DFT results

Calculations on a C atom (in a molecule with no bond to the surface; bonded to N and 2 C) of intact adsorbed aniline on a-SiO2 with CH3 bonded to surface Si at 4.1 groups/nm² (coverage 0.69 per nm²) with r2SCAN on r2SCAN+rVV10 geometries (remark: one small patch, and a learned potential made the glass) yield a ground-state Bader charge of C of 0.41 e, a Bader charge of C with the core hole (hole charge included) of -0.83 e and a screening electrons gained by the adsorbate with the core hole (Bader count, which overstates charge transfer) of 0.08.
Calculations on a carbon divacancy (Vac_C–Vac_C) in 4H-silicon carbide (4H polytype, charge -2, on the C site with 4 Si at 1.89 Å) with r2SCAN meta-GGA (remark: the vacancy's electrons may be shared out unevenly) yield a 2-atom average QTAIM charge for the higher-valued of 2 kinds of C site 2.6 Å from the defect centre of -2.58 e, a C Bader charge (one atom, 2.8 Å from the defect center) of -2.78 e, a Si Bader charge (one atom, 3.2 Å from the defect center) of 1.77 e, a Si Bader charge (one atom, 3.3 Å from the defect center) of 1.74 e, an average Bader charge of 2 C atoms 3.4 Å from the defect center of -2.67 e and a C Bader charge (one atom, 3.5 Å from the defect center) of -2.75 e.
With r2SCAN on r2SCAN+rVV10 geometries, we obtain for a C atom (in CH3; bonded to 3 H, and to Si of the surface; one of 2 alike) of reacted InMe3 (split into CH3In (on Si) and 2 × CH3 (on Si)) on H-covered Si(100)-p(2×1) with all dimers doubly occupied (one H per dimer Si) (coverage 0.85 per nm²) (remark: other products may be lower) a ground-state Bader charge of C of -0.76 e, a Bader charge of C with the core hole (hole charge included) of -1.43 e and a screening electrons gained by the adsorbate with the core hole (Bader count, which overstates charge transfer) of 0.30.
With r2SCAN on r2SCAN+rVV10 geometries, we obtain for a C atom (in CH3; bonded to 3 H, and to 2 Ru of the surface) of the adsorbed product of the step AlMe3 → AlMe2* + Me* on clean Ru(0001) (coverage 0.99 per nm²) (remark: the product may have lower forms) a ground-state Bader charge of C of -0.38 e, a Bader charge of C with the core hole (hole charge included) of -1.12 e and a screening electrons gained by the adsorbate with the core hole (Bader count, which overstates charge transfer) of 0.72.
With r2SCAN on r2SCAN+rVV10 geometries, we obtain for a C atom (bonded to 3 H and C; one of 3 alike) of intact adsorbed (2,4-dimethylpentadienyl)(ethylcyclopentadienyl)ruthenium on hydroxylated monoclinic HfO2(-111), with 2.3 terminal OH and 2.3 bridging OH per nm² (coverage 0.76 per nm²) a ground-state Bader charge of C of 0.01 e, a Bader charge of C with the core hole (hole charge included) of -1.09 e, a screening electrons gained by the adsorbate with the core hole (Bader count, which overstates charge transfer) of 0.07 and a peak-to-peak variation of the initial-state carbon 1s shift among like atoms of 0.20 eV.
Calculations on a C atom (bonded to 2 H, N and C) of gaseous ethyldimethylamine (NEtMe2) (isolated molecule) with r2SCAN on r2SCAN+rVV10 geometries yield a ground-state Bader charge of C of 0.40 e and a Bader charge of C with the core hole (hole charge included) of -0.74 e.
With r2SCAN on r2SCAN+rVV10 geometries, we obtain for a C atom (in C4H9S; bonded to 2 H, C and S) of reacted BuSH (split into C4H9S (on Mo) and H (on Mo)) on Mo(110) surface with a 1/2 ML (2×1) oxygen overlayer in threefold sites (coverage 0.89 per nm²) (remark: other products may be lower) a ground-state Bader charge of C of -0.10 e, a Bader charge of C with the core hole (hole charge included) of -1.06 e and a screening electrons gained by the adsorbate with the core hole (Bader count, which overstates charge transfer) of 0.68.
With r2SCAN on r2SCAN+rVV10 geometries, we obtain for a C atom (in CH3In; bonded to 3 H and In) of reacted InMe3 (split into CH3In (on W) and 2 × CH3 (on W)) on bare W(110) (coverage 0.88 per nm²) (remark: other products may be lower; a charge-transfer final state, so the main line may lie higher) a Bader charge of C with the core hole (hole charge included) of -1.19 e and a screening electrons gained by the adsorbate with the core hole (Bader count, which overstates charge transfer) of 0.87.